{"formula": "Cu₂CdGeTeSe₃", "sg": "Cm", "xc": "derived from HSE06, and from the study of doping limits (r²SCAN+rVV10, against HSE06's band edges)", "Fermi energy range ΔEF between the two doping limits [eV]": 0.58}